Simulation summary

crystal & symmetry & functional & remark & result \\
\hline
AuFr$_{2}$Cl$_{5}$ & P4/mmm & r2SCAN & doubtful: it relaxed to a cell whose proportions differ from the given one's by over 8% & C$_{33}$ 24.04 GPa; C$_{44}$ 2.82 GPa; Poisson's ratio ν$_{H}$ in the Hill approximation 0.321; longitudinal wave velocity of the polycrystalline aggregate 1.908 km/s; shear sound speed (polycrystalline) 0.979 km/s; elastic-constant Debye temperature T$_{D}$ 98.03 K \\
In$_{2}$Cu$_{3}$Ni & P$\bar{3}$m1 & LDA & - & wavenumber of the lowest-lying optical phonon at the Brillouin zone centre (negative if imaginary) 86.99 cm-1 \\
IrCoCuAl$_3$ & P4mm & r2SCAN & - & a 2.923 Å; cell parameter along the c axis 8.853 Å; calculated density 8.686 g/cm^3; mean NN distance 2.518 Å; average distance from Co to its 8 nearest neighbors 2.475 Å \\
InAu$_{6}$ & P4/mmm & SevenNet-l3i5 (machine-learned potential) & - & wavenumber of the lowest-lying optical phonon at the Brillouin zone centre (negative if imaginary) 27.68 cm-1 \\
AlCo$_{4}$Si$_{3}$ & Im$\bar{3}$m & HSE06 & - & mixing enthalpy with respect to Pm$\bar{3}$m CoSi and Pm$\bar{3}$m CoAl -96.93 meV atom⁻¹; Poisson's ratio ν$_{H}$ in the Hill approximation 0.287; longitudinal wave velocity of the polycrystalline aggregate 7.517 km/s; shear sound speed (polycrystalline) 4.106 km/s; elastic-constant Debye temperature T$_{D}$ 621.0 K \\
SbBiTeSe2 & Cm & LDA & - & mean atomic volume 28.6 A^3/atom \\
Bi$_{2}$YO$_{4}$Br & P4/mmm & HSE06 & - & calculated direct gap E$_{g}$,dir 2.879 eV \\
NbCs$_{2}$O$_{3}$F & I4mm & LDA & - & m$_{e}$* 0.43 mₑ \\